Crystal	Symmetry	Functional	Net magnetic moment [μB per atom]
MoMnAl2	P4mm	DFT (r2SCAN)	0.00
Br8CsH2Os	P-1	r²SCAN+rVV10	0.00
Na2NpBr6	P42/mnm	r²SCAN+U	0.00
C2FeSc	Amm2	DFT (r2SCAN)	0.00
Y5Fe2S2	Cmcm	DFT (r2SCAN)	0.00
EuI2O6	C2/c	DFT (r2SCAN)	0.00
Mn2Na2Te6Ti	C2/m	r²SCAN+rVV10	0.74
Sr3ZnRhO6	R-3c	DFT (r2SCAN)	0.09
Co2Ni5Pt	Pbam	DFT (r2SCAN)	1.00
Cu6MgOF11	P1	r²SCAN+U	0.16
CeNi2As2	I4/mmm	DFT (r2SCAN)	0.00
Cl2Cu3O6Se2	P-1	DFT (r2SCAN)	0.00
IrLi4O6Ru	C2	DFT (r2SCAN)	0.00
Cl10CoY6	P-1	r²SCAN+rVV10	0.00
C10H10MnN4O10	P2_1/c	r²SCAN+rVV10	0.14
CoHfPtRh	Pmmm	DFT (r2SCAN)	0.43